First-principles data

At the r²SCAN+rVV10//rev-vdW-DF2 level, Ir(EtCp)(cod) adsorbed on Ir(111) precovered with 5.6 NH per nm² (1.61 nm² cell, cod: 1,5-cyclooctadiene) (remark: the same calculation in rev-vdW-DF2 missed its lab check on clean surfaces; the layer has a lower arrangement that the search missed; the search may have missed a lower arrangement of the layer; it binds differently on the clean surface) shows a change in adsorption energy from the clean surface (positive if weaker) of 0.24 eV.